Within r2SCAN+rVV10, TlPbRuCl6 (space group P-31c) is found to have a magnitude of the Ru quadrupole coupling constant of 195 MHz, a highest NQR transition frequency for Ru of 58.6 MHz, a V_zz(Cl) of 13.2 ×10²¹ V/m², a η of the EFG at Cl of 0.67, a magnitude of the Cl quadrupole coupling constant of 26.1 MHz and a highest NQR transition frequency for Cl of 14.0 MHz.